First-principles data

LDA gives a (110) film of MnCoPtGa (about 8 Å thick) a density of states within about 0.2 eV of the Fermi level of 0.684 states/eV per atom, a spin polarisation near the Fermi level of -2.07 % and a largest spin moment on one atom of 3.814 μB.
PBEsol predicts that the (10-10) facet of LaNiAl4Ge2 (R-3m) (3.6 Å thick layer) has a density of states within about 0.2 eV of the Fermi level of 0.700 states/eV per atom.
r2SCAN gives the (100) surface of RhCo (I41/amd) (5.4 Å film) a density of states within about 0.2 eV of the Fermi level of 1.039 states/eV per atom, a spin polarisation near the Fermi level of -54.33 % and a largest spin moment on one atom of 2.212 μB.
HSE06 gives InGa4AsSb4 (R3m) a density of states within about 0.2 eV of the Fermi level of 0.027 states/eV per atom.
r2SCAN predicts that the (100) surface of PtCu3Zn (C2/m) (8.2 Å film) has a density of states within about 0.2 eV of the Fermi level of 0.341 states/eV per atom.
r2SCAN predicts that the (10-11) facet of TiAg2 (P6/mmm) (11.1 Å thick layer) has a density of states within about 0.2 eV of the Fermi level of 0.864 states/eV per atom.
r²SCAN+D3(BJ)+SOC gives the (111) facet of Ti6CSb2 (Fm-3m) (9.6 Å thick layer) a density of states within about 0.2 eV of the Fermi level of 1.099 states/eV per atom.
r²SCAN+D3(BJ) predicts that the (11-20) facet of BaAg2Al (R-3m) (11.4 Å thick layer) has a density of states within about 0.2 eV of the Fermi level of 0.726 states/eV per atom.
LDA gives a sheet of Hf3TaSe4Te4 (Cm) (1 layer) a density of states within about 0.2 eV of the Fermi level of 0.414 states/eV per atom.
vdW-DF-cx predicts that the (001) facet of rock-salt InSe (Fm-3m) (11.6 Å thick layer) has a density of states within about 0.2 eV of the Fermi level of 0.419 states/eV per atom.
PBEsol gives a (110) surface slab of Mg4AgIn5 (ca. 9 Å thick, outermost indium exchanged for cadmium) (remark: doubtful) a density of states within about 0.2 eV of the Fermi level of 0.435 states/eV per atom.
OFR2 gives Zr4InSiC2 (P-6m2) a density of states within about 0.2 eV of the Fermi level of 0.375 states/eV per atom.